1. Zn2MgS3 (space group Imm2): r²SCAN elastic constant (C44) 41.1 GPa, elastic constant (C55) 40.3 GPa, elastic constant (C66) 16.7 GPa
2. WC-type NbN (space group P-6m2): r²SCAN strongest Raman line 520 cm-1
3. InCuY (space group P-62m): r²SCAN phonon energy below which half of the resistivity at 77 K lies 11 meV
4. stannite-type SnCdCu2S4, hole carriers: HSE06 with spin–orbit coupling highest power factor over relaxation time (300 K) 15 ×10¹⁰ W/(m K² s), highest power factor over relaxation time (600 K) 41 ×10¹⁰ W/(m K² s), highest power factor over relaxation time (900 K) 71 ×10¹⁰ W/(m K² s)